First-principles data

According to DFT-PBEsol, the band of the Si-O stretch of OH bonded to Si and Zr (one mode per cell) at the reacting site before the step Zr-O-H* + Hf(NMe2)4 → Zr-O-Hf(NMe2)3* + HNMe2 (earlier: ZrCl4 binds at O-H and loses Cl as HCl, then H2O replaces the grafted group's Cl with OH, releasing HCl (three times)) on α-cristobalite SiO₂(101) slab bearing 4.9 single silanols (≡Si-OH) per square nanometer of surface (slab model with a cell area of 1.6 nm²) has an average length of the bonds undergoing the stretching vibration of 1.675 Å. At the DFT-PBEsol level, the band of the Si-N stretch of NH bonded to Hf and Si (mixed with the rock of NH2 bonded to Si; one mode per cell) at the reacting site after the step N-H* + HfCp(NMe2)3 → N-Hf(C5H5)(NMe2)2* + HNMe2 on β-Si3N4(0001) with 6.0 NH2 and 6.0 NH per nm² (1.5 nm² cell) (remark: the product may have lower forms) shows an average length of the bonds undergoing the stretching vibration of 1.736 Å.